Computed values

Crystal & Case & Theory & Remark & Result \\
\hline
dried amorphous SiO2, with strained, exposed Si and 1.4 free OH per nm² & C atom (bonded to 2 C and S) of intact adsorbed PhSH, coverage 0.69 per nm² & HSE06 ΔSCF on r²SCAN+rVV10 geometries & not checked against measurements; one small patch, and a learned potential made the glass; the surface is metastable, as it has a lower form & core-level C 1s binding-energy shift (relative to C bonded to 2 C and S in gaseous PhSH) 0.60 eV \\
0.25 ML O(hcp)/Ru(0001)-(2×2) & C atom (bonded to 3 H and Si; one of 3 alike) of intact adsorbed SiHMe3, adsorbed at an areal density of 0.99/nm² & PBEsol ΔSCF on r²SCAN+rVV10 geometries & not checked against measurements; at best metastable, as a reacted form is lower & core-level C 1s binding-energy shift (relative to C bonded to 3 H and Si in gaseous SiHMe3, after adding the adsorbate-free surface's work function) -0.59 eV \\
hydroxylated (-111) face of monoclinic-phase HfO$_2$ bearing 2.3 terminal and 2.3 bridging OH groups per square nanometer & C atom (bonded to 3 H, N and Hf) of intact adsorbed Hf(NEtMe)4, adsorbed at an areal density of 0.76/nm² & PBEsol ΔSCF on r²SCAN+rVV10 geometries & not checked against measurements & C 1s binding energy shift vs. C bound to 3 H and N in gaseous TEMAH -0.95 eV \\
clean Si(100)-p(2×2) with buckled dimers & C atom (bonded to 2 H, C and S) of intact adsorbed EtSH, adsorbed at an areal density of 0.85/nm² & PBEsol ΔSCF on r²SCAN+rVV10 geometries & not checked against measurements; at best metastable, as a reacted form is lower; less sure, as electrons probably drifted into a level that the hole pulls down & core-level C 1s binding-energy shift (relative to C bonded to 2 H, C and S in gaseous EtSH) -0.94 eV \\
a-Al$_2$O$_3$ functionalized with OH at 7.2 groups/nm² & C atom (bonded to H and 2 N; one of 2 alike) of intact adsorbed 1,2,4-triazole, adsorbed at an areal density of 0.90/nm² & PBEsol ΔSCF on r²SCAN+rVV10 geometries & not checked against measurements; one small patch, and a learned potential made the glass; the surface is metastable, as it has a lower form; less sure, as electrons probably drifted into a level that the hole pulls down & core-level C 1s binding-energy shift (relative to C bonded to H and 2 N in gaseous triazole, 1.32 and 1.36 Å from its heavy neighbours) -0.14 eV \\
Mo(110)-(2×1)-O (θ = 1/2, 3-fold hollow sites) & C atom (bonded to 2 H, C and Al; C-C 1.53 Å, C-Al 2.03 Å) of intact adsorbed AlEt3, adsorbed at an areal density of 0.89/nm² & PBEsol ΔSCF on r²SCAN+rVV10 geometries & not checked against measurements; at best metastable, as a reacted form is lower & core-level C 1s binding-energy shift (relative to C bonded to 2 H, C and Al in gaseous AlEt3, after adding the adsorbate-free surface's work function) -1.18 eV \\